Calculated properties

With r²SCAN+rVV10, we obtain for orthorhombic NaLiHgBr<sub>4</sub> in #74 an electron effective mass m<sub>e</sub>* along the a direction of 0.27 m₀, an effective electron mass in the c direction of 0.30 m₀ and an electron effective mass along [010] of 0.32 m₀.

With r²SCAN+rVV10, we obtain for rhombohedral MgCd<sub>3</sub>Cl<sub>8</sub> in #166 an electric field gradient V<sub>zz</sub> at Mg of 0.21 ×10²¹ V/m², a quadrupole asymmetry parameter for magnesium of 0.00, an abs(C<sub>Q</sub>) for Mg of 1.00 MHz, a frequency of the uppermost Mg NQR line of 0.301 MHz, an electric field gradient V<sub>zz</sub> at Cd of 2.46 ×10²¹ V/m² and a quadrupole asymmetry parameter for cadmium of 0.18.

Calculations on PdPt3Si4 in Pm with r²SCAN yield an imaginary dielectric function ε<sub>2</sub> (interband only) at 3 eV of 17 and an imaginary dielectric function ε<sub>2</sub> (interband only) at 5 eV of 11.

Calculations on monoclinic V<sub>6</sub>W<sub>3</sub>Mo in #11 with r²SCAN yield a Drude plasma energy ħΩ_p of 5.21 eV, a root-mean-square Fermi velocity of 4.16 ×10⁵ m/s, a ρλ of 8.70 ×10⁻¹⁶ Ω m², a smallest intraband plasma frequency of 4.80 eV, a max. plasma freq. of 5.47 eV and a ρλ along the most favorable axis of 7.92 ×10⁻¹⁶ Ω m².

With r²SCAN, we obtain for PtAu2Zn in P4/mmm a cell volume per atom of 15.9 Å³/atom.

With r²SCAN, we obtain for TaNb3Ga2C2 in P3m1 a N(E<sub>F</sub>) of 0.41 per eV per atom.

With r²SCAN, we obtain for monoclinic Ba<sub>2</sub>Y<sub>3</sub>Sn<sub>4</sub> in #14 a D(E<sub>F</sub>) with spin-orbit interaction of 0.23 per eV per atom.

With r²SCAN+rVV10, we obtain for rhombohedral RbTl<sub>2</sub>ScBr<sub>6</sub> in #148 an electron effective mass of 3.70 m₀.

With HSE, we obtain for monoclinic CsKLiH<sub>3</sub> in #11 a calculated band gap of 3.90 eV.

Calculations on tetragonal WPdPt<sub>6</sub> in #123 with r²SCAN yield a W 5d orbital occupancy per atom of 4.7, a band center ε_5d − E<sub>F</sub> of occupied W states of -4.07 eV, a Pd 4d orbital occupancy per atom of 9.3, a band center ε_4d − E<sub>F</sub> of occupied Pd states of -2.55 eV, a Pt 5d orbital occupancy per atom of 8.9 and a band center ε_5d − E<sub>F</sub> of occupied Pt states of -3.74 eV.

With r²SCAN, we obtain for tetragonal Pd<sub>4</sub>Cu<sub>4</sub>Au in #139 an imaginary dielectric function ε<sub>2</sub> (interband only) at 0.5 eV of 33, an imaginary dielectric function ε<sub>2</sub> (interband only) at 0.75 eV of 28, an imaginary dielectric function ε<sub>2</sub> (interband only) at 1 eV of 28, an imaginary dielectric function ε<sub>2</sub> (interband only) at 1.25 eV of 25, an imaginary dielectric function ε<sub>2</sub> (interband only) at 1.5 eV of 23 and an imaginary dielectric function ε<sub>2</sub> (interband only) at 2 eV of 15.

Calculations on YSc4Se5 in Immm with r²SCAN yield an unscreened intraband plasma energy of 5.67 eV, a minimum principal-axis bare plasma energy ħω_p,min of 5.58 eV, an energy of the lowest plasmon mode of 2.54 eV, a transparency bandwidth above the plasmon resonance of 0.00 eV, a −ε′/ε″ (633 nm) of 1.4 and a fraction of incident sunlight absorbed by an opaque specimen of 37 %.

With r²SCAN+rVV10, we obtain for monoclinic Cs<sub>2</sub>TlGe<sub>2</sub>I<sub>7</sub> in #12 a cell volume per atom of 42.9 Å³/atom.

Calculations on orthorhombic Na<sub>2</sub>PuCl<sub>5</sub> in #63 with r²SCAN+rVV10 shifted to the HSE06 gap yield a n<sub>∞</sub> of 1.57, an ε<sub>∞</sub> of 2.47, a n(589 nm) of 1.59, a birefringence in the long-wavelength limit of 0.035, a birefringence value (Δn) at λ = 589 nm of 0.036 and a ν<sub>d</sub> of 48.

Calculations on α-SrHfSe<sub>3</sub> with r²SCAN+rVV10 yield an energy separation ΔE to the next valence band of 0.12 eV.

With r²SCAN, we obtain for tetragonal Ni<sub>5</sub>InSi in #123 a Ni 3d orbital occupancy per atom of 8.9, a band center ε_3d − E<sub>F</sub> of occupied Ni states of -1.61 eV, an In 5s orbital occupancy per atom of 1.2, a band center ε_5s − E<sub>F</sub> of occupied In states of -6.66 eV, an In 5p orbital occupancy per atom of 2.5 and a band center ε_5p − E<sub>F</sub> of occupied In states of -3.64 eV.

Calculations on monoclinic Rb<sub>2</sub>TeCl<sub>4</sub>F<sub>2</sub> in #12 with r²SCAN+rVV10 yield an enthalpy of formation of -1.90 eV per atom.

Calculations on Ti4Sb2P in Pbam with r²SCAN yield a Drude plasma energy ħΩ_p of 1.89 eV, a root-mean-square Fermi velocity of 1.84 ×10⁵ m/s, a ρλ of 28.0 ×10⁻¹⁶ Ω m², a smallest intraband plasma frequency of 1.60 eV, a max. plasma freq. of 2.16 eV and a ρλ along the most favorable axis of 21.2 ×10⁻¹⁶ Ω m².

Calculations on tetragonal MgRh<sub>5</sub>Al<sub>4</sub> in #123 with r²SCAN yield a Re ε<sub>r</sub> at 633 nm wavelength of -0.69 and a dielectric loss factor ε″ at 633 nm wavelength of 18.

Calculations on La2Ir3AuSn4 in P-4m2 with r²SCAN yield an unscreened intraband plasma energy of 3.87 eV, a minimum principal-axis bare plasma energy ħω_p,min of 1.93 eV, an energy of the lowest plasmon mode of 13.97 eV, a −ε′/ε″ (633 nm) of 0.06, a fraction of incident sunlight absorbed by an opaque specimen of 43 % and a visible light transmission (VLT) through a 10 nm film of 35 %.

Calculations on monoclinic Rb<sub>2</sub>Mg<sub>2</sub>TeO<sub>6</sub> in #12 with r²SCAN shifted to the HSE06 gap yield a RI at 589 nm (close to the ab-plane normal) of 1.71, an index of refraction at 589 nm along a principal axis tilted 4° from a of 1.73 and a refractive index at 589 nm for light polarized along b of 1.73.

Calculations on orthorhombic CsSmGeS<sub>4</sub> in #19 with r²SCAN+rVV10 shifted to the HSE06 gap yield a n<sub>∞</sub> of 2.19, an ε<sub>∞</sub> of 4.79, a n(589 nm) of 2.28, a birefringence in the long-wavelength limit of 0.076, a birefringence value (Δn) at λ = 589 nm of 0.096 and a ν<sub>d</sub> of 18.

Calculations on DyAu2Si2 in No. 139 with r²SCAN yield a reflectance (λ = 450 nm) of 50 %, a reflectance (λ = 550 nm) of 50 %, a reflectance (λ = 633 nm) of 47 % and a reflectance (λ = 650 nm) of 47 %.

With r²SCAN, we obtain for cubic Mg<sub>6</sub>AlO<sub>8</sub> in #225 a magnetic Curie temperature of 73 K, a mean-field ordering temperature of 100 K, a Weiss temperature of 99 K and an energy span of the magnon dispersion of 661 meV.